Calculations on Fe on Zn's site at the Se core of the 30° Shockley partial in ZnSe (space group F-43m) (Burgers vector 1/6⟨112⟩, line along ⟨110⟩, glide plane (111), lowest core structure found, one defect per 16.0 Å of line) with HSE06 on r²SCAN geometries (remark: not checked against measurements) yield a most stable charge state at the dislocation core with the Fermi level at mid-gap of 0.00 e, an equilibrium charge state q in the bulk for EF = E_VBM + Eg/2 of 0.00 e and a bulk defect level (+1/0) above Ev of 0.30 eV. With HSE06 on r²SCAN geometries, we obtain for interstitial B at the Si core of the 90° Shockley partial in SiC (space group F-43m) (Burgers vector 1/6⟨112⟩, line along ⟨110⟩, glide plane (111), core structure: glide set, with the double-period reconstruction, one defect per 12.3 Å of line) (remark: not checked against measurements) a most stable charge state at the dislocation core with the Fermi level at mid-gap of 1 e, an equilibrium charge state q in the bulk for EF = E_VBM + Eg/2 of 3 e, a (+1/0) transition level above the bulk valence band maximum for the defect at the dislocation core of 1.90 eV, a (0/-1) transition level above the bulk valence band maximum for the defect at the dislocation core of 2.00 eV, a bulk defect level (+3/+2) above Ev of 1.39 eV and a bulk defect level (+2/+1) above Ev of 1.58 eV.